{"compound": "delta-gallium selenide", "space_group": "No. 186", "system": "nanosheet, thickness of 2 layers", "method": "r2SCAN+D3(BJ)-ATM", "hole mass (harmonic mean over directions) [m_e]": 2.287}
{"compound": "Mg₂CdZnO₄", "space_group": "No. 123", "system": "neutral Mg vacancy, 32-atom cell, chemical potentials of the pure elements", "method": "PBE+D3(BJ)", "defect formation energy [eV]": 5.93}
{"compound": "monoclinic gallium oxide(100) surface", "system": "film thickness 11.9 Å", "method": "PW91", "remark": "doubtful: it includes the strain energy of another functional's geometry", "surface energy [J/m2]": 0.52}
{"compound": "MgCd₃S₂Se₂", "space_group": "No. 8", "method": "PBEsol", "hole mass (harmonic mean over directions) [m_e]": 0.269, "shear modulus (Hill average) [GPa]": 16.17, "Young's modulus (Hill average) [GPa]": 44.16}
{"compound": "CdI2-type nickel dioxide", "system": "nanosheet, thickness of 2 layers", "method": "rev-vdW-DF2", "ionization energy [eV]": 8.24}
{"compound": "GeSi₄", "space_group": "No. 8", "system": "substitutional P on the Si site (site 1 of 8), 1/24 substitution", "method": "PBE", "lattice constant a [Å]": 6.778, "lattice constant b [Å]": 3.910, "lattice constant c [Å]": 15.99, "mean distance from the doped site to its 4 nearest neighbours [Å]": 2.367, "change in volume per atom [%]": -0.639}
{"compound": "hexagonal cadmium telluride(101̄0) surface", "system": "film thickness 16.2 Å", "method": "r2SCAN", "electron affinity [eV]": 4.09, "observed": "CdTe (zinc blende, F-43m): electron affinity 4.28 eV (300 K)"}
{"compound": "alpha-Sr2VO4", "space_group": "I4/mmm", "system": "(001) surface, 18.8 Å film", "method": "r2SCAN", "mean distance to the nearest neighbour [Å]": 2.107, "distance between the film's outermost nuclei [Å]": 16.66, "shortest distance between two atoms [Å]": 1.897}
{"compound": "Sn₂PbGeSi₄O₁₆", "space_group": "No. 8", "method": "r2SCAN", "volume [Å³/atom]": 9.7}
{"compound": "SnSSe", "space_group": "No. 10", "system": "nanosheet, thickness of 2 layers", "method": "PBE+D3(BJ)", "mean distance to the nearest neighbour [Å]": 2.636, "height between the outermost atoms [Å]": 9.189, "mean spacing of the layers [Å]": 5.940}
{"compound": "GaAlSe₃", "space_group": "No. 9", "method": "PBEsol", "bulk modulus [GPa]": 34}
{"compound": "CdHgZn₂S₄(010) surface", "space_group": "No. 8", "system": "film thickness 7.9 Å", "method": "PBE+D3", "electron affinity [eV]": 4.14}
{"compound": "Se₅S", "space_group": "No. 5", "system": "neutral antisite S on the Se sublattice (site 2 of 3), 36-atom cell, Se-rich growth conditions", "method": "revPBE+D3(BJ)", "remark": "doubtful: it includes the strain energy of another functional's geometry", "defect formation energy [eV]": -0.01}
{"compound": "Sc₂AlInN₄", "space_group": "No. 10", "method": "PBEsol", "mean electron mass [m_e]": 0.41}
{"compound": "ScRu", "system": "(110)-oriented slab, ca. 9 Å thick, outermost scandium exchanged for aluminum", "method": "PBEsol", "calculated band gap [eV]": 0.00}
{"compound": "La2FeAlO6", "space_group": "R-3", "system": "neutral Al vacancy, 40-atom cell", "method": "PBE+U", "net spin moment of the cell [μB]": 17, "largest spin moment on one atom [μB]": 4.264}
{"compound": "CdZn₂S₃(100) surface", "space_group": "No. 119", "system": "film thickness 5.9 Å", "method": "RPBE", "calculated band gap [eV]": 2.10}
{"compound": "Ta6SnSi", "space_group": "Pm-3", "method": "LDA", "density of states within about 0.4 eV of the Fermi level [states/eV per atom]": 0.999}
{"compound": "Hf₃Se₄Te₂", "space_group": "No. 164", "system": "substitutional Br on the Te site, 1/8 substitution", "method": "LDA", "remark": "doubtful: it includes the strain energy of another functional's geometry", "substitution energy [eV]": -1.25}
{"compound": "In₄BrClI₂", "space_group": "No. 8", "method": "PBEsol", "energy of formation [eV/atom]": -0.67}
{"compound": "TiWN₂(112̄0) surface", "space_group": "No. 187", "system": "film thickness 4.3 Å", "method": "PBEsol", "work function [eV]": 4.10}
{"compound": "NaAgSc₂Te₂Se₂", "space_group": "No. 123", "method": "LDA", "volume [Å³/atom]": 22.5}
{"compound": "BiSbTe₃", "space_group": "No. 12", "system": "nanosheet, thickness of 2 layers", "method": "GLLB-SC", "mean electron mass [m_e]": 0.11}
{"compound": "HfZrN2", "space_group": "P-6m2", "method": "PET-OMat-S (machine-learned potential)", "elastic constant C44 [GPa]": 113.5, "Poisson's ratio (Hill average)": 0.253, "longitudinal speed of sound in a polycrystal [km/s]": 6.406, "transverse speed of sound in a polycrystal [km/s]": 3.686, "elastic Debye temperature [K]": 533.2}
{"compound": "MgZnW2O8", "space_group": "P2", "system": "Nb substituting for W (site 2 of 2), 1 in 4", "method": "PW91", "net spin moment of the cell [μB]": 1, "largest spin moment on one atom [μB]": 0.150}
{"compound": "RuCo₃Ni₂", "space_group": "No. 156", "method": "PET-OMat-S (machine-learned potential)", "lowest optical phonon at the zone centre (negative if imaginary) [cm⁻¹]": 77.19}
{"compound": "MgCdS2", "space_group": "P3m1", "system": "(11-20) surface, 6.1 Å film", "method": "PBE+D3", "remark": "doubtful: it includes the strain energy of another functional's geometry", "surface energy [J/m2]": 0.64}
{"compound": "α-tin monoxide", "space_group": "No. 129", "system": "nanosheet, thickness of 3 layers", "method": "PBE+D3(BJ)", "ionization energy [eV]": 4.28, "observed": "SnO (P4/nmm): ionisation energy 4.65 eV (film, p-type, measured in air, photoelectron spectroscopy in air)"}
{"compound": "PtTe2", "system": "P substituting for Te in a sheet, 7.14% P", "method": "LDA", "calculated widest gap near the Fermi level [eV]": 0.436, "calculated gap between filled and empty levels [eV]": 0.000}
{"compound": "CsRb3Au4", "space_group": "P4/mmm", "method": "AM05", "energy of formation [eV/atom]": -0.10}
{"compound": "lanthanum silver oxysulfide(100) surface", "space_group": "No. 129", "system": "film thickness 8.1 Å", "method": "LDA", "ionization energy [eV]": 4.30}
{"compound": "layered hexagonal AlN", "space_group": "P63/mmc", "system": "(0001) surface, 12.6 Å film", "method": "LDA", "electron affinity [eV]": 2.30, "observed": "AlN (wurtzite, P63mc): electron affinity 1.9 eV (298 K)"}